Calculated properties

Q: What does rev-vdW-DF2//r2SCAN+rVV10 give for the reaction O-H* + MoO2Br2 → O-MoO2Br* + HBr on TiN(111) + 1 ML O (next-layer N sites) + 1/3 ML H (on O) (0.93 nm² cell) (remark: r2SCAN+rVV10 missed its lab check on barriers; the path was followed in a higher electronic state)?
A: The E<sub>TS</sub> relative to the separated reactants is -0.08 eV.

Task: estimate the HSE06 on r2SCAN geometries result for a Zn atom (bonded to 4 O; 3.02 Å from the defect) at an O vacancy (charge +2; the missing O was bonded to 2 Ga and 1 Zn; nearest metals Ga at 2.2 Å, Zn at 2.3 Å, Ga at 2.6 Å, Zn at 3.0 Å and Ga at 3.3 Å) in a-InGaZnO<sub>4</sub> at a low density of 5.24 g/cm³ (remark: such values missed their lab check; a learned potential made the glass; the structure isn't a minimum in HSE06; includes a lasting rearrangement of the glass).
Answer: ⁶⁷Zn NQCC (C_Q) 17.3 MHz

Task: estimate the ωB97M(2)//PBE0-D3(BJ) result for the gas-phase reaction MoO2I → MoOI + O (remark: not checked against measurements).
Answer: ΔH<sub>rxn</sub> at 298 K 625.7 kJ mol⁻¹

Q: What does HSE06 give for a Li-on-Hf substitution (LiHf) in baddeleyite-type hafnium(IV) oxide (charge -2, spin 1/2, about C1 symmetry, nucleus: O with 2 Hf at 2.14 to 2.21 Å and 1 Li at 2.18 Å, with the most spin) (remark: this charge is never the stable one)?
A: The a<sub>iso</sub>(¹⁷O) is -41.7 MHz, the b(¹⁷O) in A∥ = a + 2b is -130 MHz, the ¹⁷O quadrupole coupling constant is -15.6 MHz, the electric field gradient asymmetry parameter is 0.10, the local spin population from Voronoi analysis is 0.890 electrons and the net s-electron spin within the atom's projector augmented-wave sphere is 0.012 electrons.

Q: What does PBEsol ΔSCF on r2SCAN+rVV10 geometries give for a C atom (in C2H6N; bonded to 3 H and N; one of 2 alike) of the adsorbed product of the step Hf(NMe2)4 → Hf(NMe2)3* + NMe2* on clean m-ZrO<sub>2</sub>(-111) (coverage 0.75 per nm²) (remark: its lab check passed, but had no case like this; the product may have lower forms)?
A: The C 1s core-level binding energy (CLBE, from the surface's pre-adsorption vacuum level, aligned to one measured peak) is 289.82 eV.

Task: estimate the r2SCAN+rVV10//rev-vdW-DF2 result for the reaction CH3C(C)OH* → CH3CC* + OH* on Ru(0001) (remark: not checked against measurements).
Answer: energy of reaction with all species adsorbed separately -0.61 eV

Q: What does HSE06 ΔSCF on r2SCAN+rVV10 geometries give for a C atom (in C2H6Si; bonded to 3 H and Si; one of 2 alike) of the adsorbed product of the step O-H* + O-SiMe2(NMe2)* → (O)2SiMe2* + HNMe2 (earlier: SiMe2(NMe2)2 binds at O-H and loses NMe2 as HNMe2) on amorphous SiO<sub>2</sub> with 4.1 OH groups/nm² (coverage 0.69 per nm²) (remark: not checked against measurements; one small patch, and a learned potential made the glass; the surface is metastable, as it has a lower form; the product may have lower forms)?
A: The C 1s BE shift referenced to C attached to 3 H and one Si in BDMADMS vapor is 0.55 eV.

Task: estimate the binary-encounter-Bethe (BEB) theory on Hartree-Fock orbitals with an ωB97M-V threshold result for gaseous Mo(NtBu)F (name: (tert-butylimido)fluoromolybdenum) (remark: not checked against measurements; Hartree-Fock's electronic state may differ from DFT's).
Answer: total electron-impact ionization cross section at 50 eV 15.8 Å², total electron-impact ionization cross section at 70 eV 17.1 Å², total electron-impact ionization cross section at 100 eV 17.0 Å², total electron-impact ionization cross section at 200 eV 14.0 Å², total electron-impact ionization cross section at 500 eV 8.42 Å² and total electron-impact ionization cross section at 1000 eV 5.16 Å²